Formula, Symmetry, System, Method, Result
barium cuprate, "I4/mmm, #139", -, r2SCAN, formation energy -1.8 eV/atom
MgMn2(BO3)2, P21212, transition: Néel, r2SCAN+U fit to orders, mean-field Néel temperature by the fit to orders 55 K; Curie-Weiss temperature by the fit to orders -68 K; magnon bandwidth by the fit to orders 7 meV; magnon speed by the fit to orders 1.1 km/s
ThNi9Si4, I4/mcm, -, r2SCAN, density 8.47 g/cm³; energy above competing phases -16 meV/atom; cohesive energy 5.35 eV/atom; states at Fermi level 0.60 per eV per atom
Ga2GeSe, I-42d, -, HSE06, calculated band gap 1.2 eV
Cs2CdBr4, Fd-3m, -, PBE, net magnetic moment 0.0 μB/atom
Rb2BaCrBr6, P-1, -, r2SCAN+rVV10, formation energy -1.8 eV/atom
Cu2FeS4, "P-42m, #111", -, PBE, largest atomic moment 1.40 μB; magnetisation 0.00 T; lead of parallel spins over the best other order -70 meV per magnetic atom
SrBiO2Cl, "P2_1/m, #11", -, G₀W₀@r2SCAN (with r2SCAN's spin-orbit coupling added), calculated least direct gap by G0W0 with spin-orbit coupling 5.50 eV; calculated excess of the least direct gap over the band gap by G0W0 with spin-orbit coupling 0.34 eV